compound & symmetry & system & method & remark & result \\
\hline
•N≡Ga3 dangling bond with an added Cl, near the interface of Si$_3$N$_4$ on polar-face Al$_{0.25}$Ga$_{0.75}$N & - & N-face Al$_{0.25}$Ga$_{0.75}$N(000$\bar{1}$)/Si$_3$N$_4$, interface no. 2, 1.0 Å on the Al$_{0.25}$Ga$_{0.75}$N side & DFT-r2SCAN & one site in one model; a metastable level in HSE06; a lower structure may be missing; the passivant also bonds to other atoms; the passivant doesn't stay bonded at the defect; the defect moves or rebonds away from this site; the same calculation in HSE06 missed its lab check & thermodynamic charge-state transition energy (0/-1) from the valence band top of Al$_{0.25}$Ga$_{0.75}$N 1.57 eV \\
2H-tungsten diselenide & - & N–Ta defect pair (N$_{Se}$–Ta$_{W}$), 2H polytype, at the measured lattice, charge 0, Cs symmetry, local vibrational mode: the 4th highest of 4, mostly of atoms other than the defect's N, in a phonon gap & DFT-r2SCAN & its lab check passed, but had no case like this & harmonic vibrational wavenumber 164 1/cm \\
wurtzite AlN & P63mc & Hf on Al's site next to a vacancy of Al, charge -1, spin 1/2, about C1 symmetry, nucleus: Al with 4 N at 1.87 to 1.89 Å, 1.87 Å from the atom with the most spin & DFT-HSE06 & - & site spin magnetisation (Voronoi-cell integration) 0.002 electrons; s-orbital spin population in the atom's PAW sphere -0.003 electrons; PAW-sphere p spin population of the atom -0.005 electrons; d-orbital spin population in the atom's PAW sphere 0.005 electrons \\
germanium (Ge) & - & C–vacancy defect pair (C$_{Ge}$–V$_{Ge}$), at the measured lattice, charge -1, spin 1/2, about Cs symmetry, nucleus: Ge with 4 Ge at 2.44 to 2.48 Å, 3.55 Å from the atom with the most spin & DD-PBE0 on HSE06 geometries & sensitive to the k-mesh; the isotropic part lacks core polarization & isotropic ⁷³Ge hyperfine constant -10.3 MHz; anisotropic ⁷³Ge hyperfine coupling constant b (A∥ = a + 2b) -2.41 MHz \\